Computed values

* stannic sulfide in Fd-3m, no. 227: HSE06 with spin-orbit coupling ΔE$_g$ (smallest vertical gap minus band gap, HSE06 with SOC) 0.13 eV, decrease in the HSE06 bandgap on including SOC 0.00 eV
* Cu2SiTe2Se in Cmc21: HSE06 with spin-orbit coupling ΔE$_g$ (smallest vertical gap minus band gap, HSE06 with SOC) 0.17 eV, decrease in the HSE06 bandgap on including SOC 0.06 eV
* TeSe in P1, no. 1: HSE06 with spin-orbit coupling ΔE$_g$ (smallest vertical gap minus band gap, HSE06 with SOC) 0.07 eV, decrease in the HSE06 bandgap on including SOC 0.14 eV
* Mg$_2$PbAs$_2$ in P-3m1, no. 164: HSE06 with spin-orbit coupling ΔE$_g$ (smallest vertical gap minus band gap, HSE06 with SOC) 0.00 eV, decrease in the HSE06 bandgap on including SOC 0.40 eV